According to r2SCAN, Ar$_{i}$ in rhombohedral YOF (R-3m) has a nearest-neighbour distance d$_{NN}$ of Ar (neighbour: F), charge -2 of 2.45 Å.